{"formula": "cobalt metal", "sg": "No. 225", "case": "substrate-free layer, 1.84 nm thick, parallel to the (110) plane, 15-layer slab", "xc": "RPBE on rescaled PBEsol geometries", "remark": "a lower magnetic state may have been missed", "maximum atomic magnetic moment [μB]": 1.86, "lowest signed atom-resolved magnetic moment (positive along the largest moment) [μB]": 1.67, "sum of local magnetic moments per 15-atom cell [μB]": 25.80}
{"formula": "clean Cu(111) surface", "case": "N atom (bonded to 2 C and Si, and to Cu of the surface; one of 2 alike) of intact adsorbed SiMe(NMe2)3, at a coverage of 1.14/nm²", "xc": "r2SCAN ΔSCF on r2SCAN+rVV10 geometries", "remark": "not checked against measurements; the hole is probably overscreened in this small cell", "core-level N 1s binding-energy shift (relative to N bonded to 2 C and Si in gaseous SiMe(NMe2)3, after adding the adsorbate-free surface's work function) [eV]": 0.61, "final-state (screening) part of the N 1s shift (relative to N bonded to 2 C and Si in gaseous SiMe(NMe2)3, after adding the adsorbate-free surface's work function) [eV]": -2.17}
{"formula": "gas-phase ligand exchange between GeH2(CH3)2 and Al(CH3)3 to form GeH(CH3)3 and AlH(CH3)2", "xc": "CCSD(T)//ωB97X-D3(BJ)", "remark": "not checked against measurements; its basis overbinds saddles with such heavy atoms, so the barrier is probably too low", "ΔH‡(298 K) relative to separated reactants on the singlet surface [kJ mol⁻¹]": 94.6}
{"formula": "fully passivated Si(100)-2×1 with one OH on each dimer atom along one side of the row and one H on each along the other", "case": "band of the bend of OH bonded to Hf and Si (one mode per cell) at the reacting site before the step O-H* + O-HfCl3* → (O)2HfCl2* + HCl (earlier: HfCl4 binds at O-H and loses Cl as HCl), supercell cross-section 1.2 nm²", "xc": "PBEsol", "remark": "not checked against measurements", "out-of-plane IR intensity per cell [km/mol]": 230}
{"formula": "clean Ru(0001) surface", "case": "C atom (bonded to 2 H, O and C; one of 4 alike) of intact adsorbed Hf(OEt)4, at a coverage of 0.63/nm²", "xc": "r2SCAN on r2SCAN+rVV10 geometries", "ground-state partial charge on C from Bader analysis [e]": 0.47, "Bader charge on core-ionised C, counting the hole's positive charge [e]": -0.56, "screening electrons gained by the adsorbate with the core hole (Bader count, which overstates charge transfer)": 0.48, "initial-state C 1s CLS range over like atoms (max − min) [eV]": 0.43}
{"formula": "bare Nb(110) surface", "case": "ordered monolayer of the thiol C8H18S (R-SH → RS* + ½ H2, R = octyl), 3.72 molecules per square nanometre, with 2 in the computational cell", "xc": "rev-vdW-DF2", "number of gauche defects in the tails [per cell]": 0, "mean number of surface anchoring bonds [per molecule]": 4, "average S–Nb bond length (molecule–surface) [Å]": 2.60}
{"formula": "the aqueous cleavage of the Si-N bond of Si(NH2)(OH)2-NH2 (a cluster model of silicon nitride) by F⁻ with NH4⁺", "case": "3 further explicit waters, etchant at 1 mol/L, its parts already together, an alternative to the lowest path found, associative path", "xc": "ωB97M-V/C-PCM//B3LYP-D4", "remark": "this method missed its lab check; ωB97M-V's Si-N barriers are far below those from measured etch rates", "activation free energy at 25 °C (largest rise from the reactants or any earlier minimum) [kJ mol⁻¹]": 57.9}
{"formula": "dried amorphous SiO2, with strained, exposed Si and 1.4 free OH per nm²", "case": "N atom (in C2H8NSi; bonded to 2 C and Si) of reacted SiH3(NMe2) (split into C2H8NSi (on O) and H (on Si)), coverage 0.69 per nm²", "xc": "HSE06 ΔSCF on r2SCAN+rVV10 geometries", "remark": "its lab check passed, but had no case like this; one small patch, and a learned potential made the glass; the surface is metastable, as it has a lower form; other products may be lower", "N 1s BE (vs. E_vac of the adsorbate-free surface, one-point calibration to experiment) [eV]": 404.35}
{"formula": "O vacancy near the interface of a-SiO2 on ML MoS2", "case": "a-SiO2 side, 7.3 Å from interface 2, site with 2 Si nearest neighbors", "xc": "r2SCAN+rVV10", "remark": "one site in one model; not converged with the cell's size; the same calculation in HSE06 missed its lab check", "Hubbard U of the defect level, U_eff, with q = +1 as the middle charge state [eV]": -2.31}
{"formula": "aqueous cleavage of the Si-B bond of SiH2(OH)-BH3⁻ (a cluster model of boron-doped silicon) by HF2⁻ with NH4⁺", "case": "extra explicit H2O: 3, etchant: 1 mol/L, preassociated, pathway: direct, no adduct", "xc": "DLPNO-CCSD(T)/CBS//B3LYP-D4 plus ωB97M-V/SMD solvation", "remark": "this method missed its lab check", "G_rel of the reactant complex (RC) at 25 °C, with the infinitely separated reactants set to zero [kJ mol⁻¹]": 22.8, "TS1 Gibbs energy minus the sum of the isolated reactant Gibbs energies (H transfer, T = 25 °C) [kJ mol⁻¹]": 96.1, "intermediate Gibbs free energy w.r.t. reactants at infinite separation (unbroken bond, 25 °C) [kJ mol⁻¹]": 40.0, "product-complex free energy at 25 °C, referenced to the free reactants [kJ mol⁻¹]": -98.2}
{"formula": "amorphous In-Ga-Zn-O (In:Ga:Zn = 2:1:3)", "case": "Ga atom (with a share of the trapped electrons; neighbours O at 1.87, 1.88 and 1.92 Å; nearest metal Zn at 2.39 Å; 3.56 Å from the defect) at an O vacancy holding one H (charge -1; as H on metal; the missing O was bonded to 1 In and 3 Zn; nearest metals Zn at 2.0 Å, Zn at 2.2 Å, In at 2.2 Å, Zn at 2.4 Å and Zn at 3.2 Å)", "xc": "r²SCAN", "remark": "such values missed their lab check; a learned potential made the glass; it may ionize in a larger cell; metals trap two of the electrons, and in HSE06 such forms are almost never as stable as charge +1", "⁷¹Ga NMR quadrupolar coupling parameter C_Q [MHz]": -16.3, "η (EFG)": 0.29}
{"formula": "a-Hf2Si2O5N2", "case": "reaction Hf-O + HCl → Hf-Cl + H-O of one molecule with one Hf-O bond, at one 2.33 Å bond picked as typical, with the attacked Hf bonded to 5 O and 3 N, and the leaving O to 1 Si and 2 Hf at angles of 92° and 100° to the bond, before the molecule comes", "xc": "r2SCAN+rVV10", "remark": "a learned potential made the glass", "Bader atomic charge Q of the attacked hafnium centre [e]": 2.54, "Bader charge of the leaving oxygen [e]": -1.48}